{"compound": "Au2 Bi1 In1", "space_group": "Pmmn", "system": "Au_Bi^{×}, 32-atom cell", "method": "r²SCAN", "mean outward shift of the defect site's first shell of neighbours [Å]": -0.121, "largest shift of a host atom [Å]": 0.130}